Calculated properties

Formula	Symmetry	Case	Theory	Remark	Result
CoTeBr	Pmmn	two-dimensional structure, thickness of 2 layers	vdW-DF	-	magnetic moment 0.00 μB per atom
MnFe₂Ni₃	Amm2	-	PET-OMat-S (machine-learned potential)	-	shear modulus (Hill average) 68.16 GPa; Young's modulus (Hill average) 168.3 GPa; Poisson's ratio (Hill average) 0.235; longitudinal speed of sound in a polycrystal 4.842 km/s; transverse speed of sound in a polycrystal 2.850 km/s; elastic Debye temperature 419.0 K
AuCu3-type YTl3	Pm-3m	(111) surface, 10.8 Å film	sX-LDA	doubtful	density of states within about 0.2 eV of the Fermi level 0.585 states/eV per atom
Na₂PdH₆	Fm3̄m	-	r²SCAN+rVV10	-	volume 10.4 Å³ per atom
Cu₅Si₂S₇	P1	Zn_Si center, 1 out of 4	r²SCAN	-	substitution energy 0.64 eV
Pt₄Cu₅Al	P1̄	-	r²SCAN	-	volume 13.2 Å³ per atom
Ti₄Fe₄CoIr₃In₄	P4̄3m	-	GGA-PBEsol	doubtful: the cell and its end members may not have kept one structure	energy of mixing from TiFeIrIn and TiFeCoIn in the F-43m structure -0.129 meV/atom
RbKZn₂P₂	P3̄m1	-	GGA-PBEsol	-	bulk modulus 40 GPa
Na₂AgPO₄	I4̄2m	Va_P× center, pure-element reservoirs, 32-atom supercell	GGA-PBEsol	-	formation energy 11.76 eV
Ba₂TiMnSe₆ (101̄0) surface	P3̄m1	slab thickness = 6.0 Å	GGA-PBEsol	not the ground state	surface energy 0.27 J/m²
LaH₂Cl	-	Va_H× center (6-fold site) in a sheet, 72-atom supercell	GGA-PBEsol	-	ionization energy 4.58 eV
CaMn2NAs	Cmcm	-	HSE	-	calculated widest gap near the Fermi level 1.467 eV; calculated gap between filled and empty levels 1.467 eV; largest spin moment on one atom 3.613 μB